clean molybdenum (110) versus OH-terminated amorphous SiO2 (4.1 OH/nm²), initial uptake of bis(cyclopentadienyl)dihydridomolybdenum after the inhibitor aniline (100 Pa; a full layer wherever it stays), gas-phase precursor at a pressure of 10 Pa
functional: transition-state theory on r²SCAN+rVV10 (no better than guessing on published processes)
remark: this method missed its lab check on sticking probabilities; first steps on ideal surfaces, not a film's selectivity; one patch of a glass that a learned potential made; the limits are for a further step that takes 1 s or no time; the slab has a lower form; this approach missed its lab check on selectivity; uptake on Mo(110) is rough; uptake on SiO2 may be too high
lower limit of log10 of the uptake rate on Mo(110) over that on SiO2 (150 °C): -23.1
lower limit of log10 of the uptake rate on Mo(110) over that on SiO2 (250 °C): -15.0
upper limit of log10 of the uptake rate on Mo(110) over that on SiO2 (150 °C): -15.6
upper limit of log10 of the uptake rate on Mo(110) over that on SiO2 (250 °C): -12.8